Simulation summary

We ran WC on Au1 Sb1 Sn1 in P2₁3 and found that its electronic DOS in a window of about ±0.4 eV centered on the Fermi energy is 0.439 states/eV per atom.